Calculations on RuSi4P4 (space group P1) with r2SCAN meta-GGA (remark: signs depend on the cell's orientation) yield a piezoelectric strain coefficient (d21) of -0.2 pC/N, a piezoelectric strain coefficient (d22) of 0.5 pC/N, a piezoelectric strain coefficient (d23) of 0.5 pC/N, a piezoelectric strain coefficient (d24) of 0.2 pC/N, a piezoelectric strain coefficient (d25) of 0.0 pC/N and a piezoelectric strain coefficient (d26) of 0.4 pC/N.

Calculations on Lu2WO6 (space group P2_12_12_1) with r2SCAN meta-GGA (remark: signs depend on the cell's orientation) yield a piezoelectric strain coefficient (d14) of 2.3 pC/N, a piezoelectric strain coefficient (d25) of 10.2 pC/N and a piezoelectric strain coefficient (d36) of -0.8 pC/N.

Calculations on HgZnSe2 (space group P-4m2) with r²SCAN+rVV10 and r²SCAN (remark: signs depend on the cell's orientation) yield a piezoelectric strain coefficient (d15) of -20.5 pC/N and a piezoelectric strain coefficient (d31) of -3.4 pC/N.

Calculations on sulvanite-type copper vanadium selenide with r2SCAN meta-GGA (remark: signs depend on the cell's orientation) yield a piezoelectric strain coefficient (d14) of -6.5 pC/N.

With r2SCAN meta-GGA, we obtain for Mg3ZnS4 (space group P-43m) (remark: signs depend on the cell's orientation) a piezoelectric strain coefficient (d14) of 7.9 pC/N.

Calculations on ZrTi2O6 (space group P1) with r2SCAN meta-GGA (remark: signs depend on the cell's orientation) yield a piezoelectric strain coefficient (d31) of -0.9 pC/N, a piezoelectric strain coefficient (d32) of 1.6 pC/N, a piezoelectric strain coefficient (d33) of 0.0 pC/N, a piezoelectric strain coefficient (d34) of 1.3 pC/N, a piezoelectric strain coefficient (d35) of -1.9 pC/N and a piezoelectric strain coefficient (d36) of 0.9 pC/N.

Calculations on BiNi2ScO6 (space group R3) with r²SCAN+U and HSE06 (remark: signs depend on the cell's orientation) yield a piezoelectric strain coefficient (d11) of -0.2 pC/N, a piezoelectric strain coefficient (d14) of -0.5 pC/N, a piezoelectric strain coefficient (d15) of -3.4 pC/N, a piezoelectric strain coefficient (d22) of -1.3 pC/N, a piezoelectric strain coefficient (d31) of -0.5 pC/N and a piezoelectric strain coefficient (d33) of 3.5 pC/N.

Calculations on Sr2RhRuO8 (space group P1) with r²SCAN and HSE06 (remark: signs depend on the cell's orientation) yield a piezoelectric strain coefficient (d31) of -0.6 pC/N, a piezoelectric strain coefficient (d32) of 1.5 pC/N, a piezoelectric strain coefficient (d33) of -1.4 pC/N, a piezoelectric strain coefficient (d34) of -0.2 pC/N, a piezoelectric strain coefficient (d35) of 0.5 pC/N and a piezoelectric strain coefficient (d36) of -3.4 pC/N.